Task: estimate the RPBE//r2SCAN+rVV10 result for the etch step (*O)3Ge(OH) + HCl(g) → (*O)3GeCl + H2O(g) (HCl replacing OH; Ge in place of the reacting Si atom) on OH-terminated SiO2(101) (α-cristobalite, single silanols, 4.9 OH nm⁻²) (simulation cell of 1.63 nm²) (remark: r2SCAN+rVV10 missed its lab check on barriers).
Answer: activation barrier (from the adsorbed state) 0.70 eV, transition-state energy (relative to the separated reactants) 0.59 eV and reverse barrier (from the adsorbed products) 0.82 eV

Q: What does r2SCAN+rVV10 give for the reaction PH2* + H* → PH* + H2(g) (elimination from an adsorbed fragment; the group's H leaves with the other site's H) at two neighbouring rebonded atoms at a step's foot (Si-PH2 and Si-H) on Si(001)-(2×1) with SB steps having rebonded edges and H passivation away from the reaction site (A = 4.73 nm² per surface cell) (remark: not checked against measurements; the saddle may be that of another motion)?
A: The activation barrier is 2.39 eV.

Task: estimate the HSE06-D3(BJ)//r2SCAN+rVV10 result for the reaction Cl* + B2H6 → H* + B2H5Cl on Si0.5Ge0.5(100)(2×1) at 1 ML Cl coverage (one Cl on each dimer atom) (A = 1.22 nm² per cell) (remark: r2SCAN+rVV10 missed its lab check on barriers; a lower path may exist; one random arrangement of the alloy).
Answer: activation barrier (from the adsorbed state) 1.71 eV and transition-state energy (relative to the separated reactants) 1.50 eV

Task: estimate the rev-vdW-DF2//r2SCAN+rVV10 result for the reaction C5H4N* + H2 → pyridine + H* at a full inhibitor layer of pyridine (bound by pyridine → C5H4N* + ½ H2; 4.5 per nm²) on bare (100) face of TiN (A = 1.78 nm² per cell) (remark: r2SCAN+rVV10 missed its lab check on layers' densities and losses).
Answer: activation barrier (from the adsorbed state) 0.62 eV, transition-state energy (relative to the separated reactants) 0.50 eV, reaction energy (from the separated reactants to the adsorbed products) -0.40 eV, reaction energy (from the separated reactants to the separated products) 0.69 eV and desorption energy of the gaseous product 1.10 eV

Q: What does HSE06-D3(BJ)//r2SCAN+rVV10 give for the reaction N-H* + TiCl4 → N-TiCl3* + HCl (first ligand exchange) on AlN(10-10) surface terminated by one NH2 per top-layer Al and one H per top-layer N (A = 0.93 nm² per surface cell) (remark: r2SCAN+rVV10 missed its lab check on barriers; other bonds change too)?
A: The activation barrier (from the adsorbed state) is 0.56 eV, the transition-state energy (relative to the separated reactants) is -1.34 eV, the reverse barrier (from the adsorbed products) is 1.28 eV and the overall barrier (largest rise from any state to a later one, desorption included) is 1.63 eV.

Q: What does HSE06-D3(BJ)//r2SCAN+rVV10 with a ωB97M-V cluster correction give for the etch step (*C)3Si(OH) + HF(g) → (*C)2SiF(OH) + *CH (HF breaking the Si-C back bond) on OH/4H-SiC(0001) (1 OH per surface Si site) (simulation cell of 0.98 nm²) (remark: r2SCAN+rVV10 missed its lab check on barriers; on the hexagonally stacked one of this polytype's two terraces)?
A: The activation barrier (from the adsorbed state) is 3.58 eV, the transition-state energy (relative to the separated reactants) is 3.14 eV and the reverse barrier is 1.63 eV.

Q: What does rev-vdW-DF2//r2SCAN+rVV10 give for the etch step (*Ge)2(*GeBr)GeBr → the surface without it + GeBr2(g) (GeBr2 leaving, with its neighbour's Br) on Ge(100)-(2×1), with one Br on each dimer atom (1.28 nm² cell) (remark: r2SCAN+rVV10 missed its lab check on barriers; for the first to leave a perfect terrace)?
A: The activation barrier is 2.04 eV, the reverse barrier (from the adsorbed products) is 0.07 eV and the overall barrier (largest rise from any state to a later one, desorption included) is 2.75 eV.

Task: estimate the ωB97M-V//r2SCAN+rVV10 result for the reaction C6H11O* + H* → C6H12O at a full inhibitor layer of 3-hexyne (bound by hexyne + H* → C6H11*; 2.7 per nm²) on amorphous TiO2 with 4.1×10¹⁴ OH/cm² (A = 1.46 nm² per cell) (remark: r2SCAN+rVV10 missed its lab check on layers' densities and losses; one patch of a glass that a learned potential made).
Answer: activation barrier 0.87 eV, reaction energy (to the adsorbed products) 0.62 eV, reaction energy (to the separated products) 2.22 eV and desorption energy of the gaseous product 1.60 eV

Q: What does RPBE//r2SCAN+rVV10 give for the reaction N-SiH2(NEt2)* + NH3 → N-SiH2(NH2)* + HNEt2 (co-reactant's ligand exchange; following N-H* + SiH2(NEt2)2 → N-SiH2(NEt2)* + HNEt2; the grafted Si is bonded to one NH of the surface) on β-Si3N4(0001) with mixed NH2 (6.0 per nm²) and NH (6.0 per nm²) termination (A = 1.50 nm² per surface cell) (remark: r2SCAN+rVV10 missed its lab check on barriers)?
A: The activation barrier (from the adsorbed state) is 1.24 eV, the transition-state energy (relative to the separated reactants) is 1.37 eV, the reverse barrier (from the adsorbed products) is 1.55 eV and the overall barrier (largest rise from any state to a later one, desorption included) is 1.37 eV.

Q: What does r2SCAN+rVV10 give for the reaction Hacac → acac* + H* (by O-H scission; Hacac = acetylacetone (enol)) on disordered RuO2 on Ru(0001) with an OH density of 3.8 nm⁻² (ruthenium native-oxide model) (A = 1.57 nm² per cell) (remark: this method missed its lab check on barriers; a lower path may exist; one patch of a glass that a learned potential made)?
A: The activation barrier (from the adsorbed state) is 0.44 eV and the transition-state energy (relative to the separated reactants) is -0.99 eV.

Q: What does r2SCAN+rVV10 give for the reaction RuCp2 → C10H9Ru* + H* (dissociative adsorption) on bare Ru(0001) (1.01 nm² cell) (remark: this method missed its lab check on barriers)?
A: The activation barrier (from the adsorbed state) is 0.21 eV, the transition-state energy (relative to the separated reactants) is -1.10 eV, the reverse barrier is 0.87 eV and the overall barrier (largest rise from any state to a later one) is 0.21 eV.

Q: What does optB88-vdW//r2SCAN+rVV10 give for the reaction RuCpEt(CO)2 → Ru(C5H5)Et(CO)* + CO* (RuCpEt(CO)2 = dicarbonyl(cyclopentadienyl)(ethyl)ruthenium) on Cu(111) (clean surface) (A = 0.88 nm² per cell) (remark: r2SCAN+rVV10 missed its lab check on barriers)?
A: The activation barrier (from the adsorbed state) is 0.57 eV and the transition-state energy (relative to the separated reactants) is -0.23 eV.

Task: estimate the r2SCAN+rVV10 result for the reaction O-H* + HfCp2Me2 → O-Hf(C5H5)2Me* + CH4 (first ligand exchange) on hydroxylated monoclinic HfO2(-111), with 2.3 terminal OH and 2.3 bridging OH per nm² (1.31 nm² cell) (remark: this method missed its lab check on barriers).
Answer: activation barrier (from the adsorbed state) 0.42 eV, transition-state energy (relative to the separated reactants) -0.80 eV, reverse barrier (from the adsorbed products) 2.14 eV and overall barrier (largest rise from any state to a later one, desorption included) 0.42 eV

Task: estimate the rev-vdW-DF2//r2SCAN+rVV10 result for the reaction C5H7O2* + NH3 → Hacac + NH2* at a full inhibitor layer of acetylacetone (enol) (bound by Hacac → C5H7O2* + ½ H2; 2.7 per nm²) on W(110) (clean surface) (A = 1.48 nm² per cell) (remark: r2SCAN+rVV10 missed its lab check on layers' densities and losses).
Answer: activation barrier (from the adsorbed state) 0.88 eV, transition-state energy (relative to the separated reactants) 0.52 eV, reaction energy (from the separated reactants to the adsorbed products) 0.20 eV, reaction energy (from the separated reactants to the separated products) 1.67 eV and desorption energy of the gaseous product 1.47 eV

Task: estimate the PBE0-D3(BJ) on r2SCAN+rVV10 geometries result for the reaction Ti-O + H2O → Ti-OH + H-O of one molecule with one Ti-O bond in amorphous TiSi2O6 (at the bond with the lowest transition state found) (remark: barely checked against measurements; a learned potential made the glass; probably about 0.2 eV too low, to judge by coupled cluster on molecules; the search is unsure in glasses with a metal).
Answer: activation barrier (from the molecule's lowest state beside the bond) 0.52 eV

Task: estimate the rev-vdW-DF2//r2SCAN+rVV10 result for the reaction Zn (adatom) + In (top layer) → Zn (top layer) + In (adatom) (an adatom's exchange into the top layer) on unpassivated clean InN(11-20) surface (A = 1.40 nm² per surface cell) (remark: not checked against measurements).
Answer: activation barrier 1.20 eV and reverse barrier 1.66 eV

Task: estimate the rev-vdW-DF2//r2SCAN+rVV10 result for the reaction C5H7O2* + H2 → Hacac + H* at a full inhibitor layer of acetylacetone (enol) (bound by Hacac + OH* → C5H7O2* + H2O; 3.6 per nm²) on amorphous Al2O3 with 7.2×10¹⁴ OH/cm² (A = 1.11 nm² per cell) (remark: r2SCAN+rVV10 missed its lab check on layers' densities and losses; one patch of a glass that a learned potential made; the slab has a lower form).
Answer: activation barrier (from the adsorbed state) 1.75 eV, transition-state energy (relative to the separated reactants) 1.61 eV, reaction energy (from the separated reactants to the adsorbed products) 1.57 eV, reaction energy (from the separated reactants to the separated products) 1.85 eV and desorption energy of the gaseous product 0.28 eV